First-principles data

CoFeMnPt [#44] / MACE-MPA-0 (machine-learned potential) / K0 174 GPa
MoRhTi2 [#225] / PET-OMat-S (machine-learned potential) / Voigt–Reuss–Hill shear modulus 71.84 GPa / VRH Young's modulus 190.8 GPa / elastic stiffness constant C11 326.4 GPa / elastic stiffness constant C12 113.9 GPa / elastic stiffness constant C44 55.02 GPa / Hill-averaged Poisson ratio 0.328
C2N2Te3 [#62], at 0.5 GPa / r²SCAN+rVV10 / volume 24.4 Å3/atom
Ir7Co [I4/mmm] / PBEsol+DMFT / largest long-lived d-shell local moment in the paramagnetic state 0.660 μB / largest equal-time local magnetic moment of any d shell 1.548 μB / ratio of the quasiparticle effective mass to the band mass 1.233